DFT results

- initially bare Ir(111), after adsorbing 1.3 Cl per nm², 0.76 nm² cell: r2SCAN+rVV10 (remark: from a provisional projection) bond-averaged Cl–Ir ICOHP for added Cl with 3-fold Ir coordination in an fcc hollow -1.79 eV, average ICOBI-derived bond order between an added Cl atom in an fcc hollow and its 3 bonded Ir neighbors 0.26